Within r²SCAN+rVV10, the reaction SiH2(NEt2)2 → C8H21N2Si* + H* (by C-H scission; SiH2(NEt2)2 = bis(diethylamino)silane) at a full inhibitor layer of butanethiol (bound by BuSH → C4H9S* + ½ H2; 5.7 per nm²), less one molecule per cell, on clean Ru(0001) surface (1.57 nm² cell) (remark: an unconfirmed saddle) is found to have a Bader charge of the reacting Ru atom at the transition state of 0.14 e, a Bader charge of the reacting C atom at the transition state of -0.17 e and a Bader charge of the reacting H atom at the transition state of -0.06 e.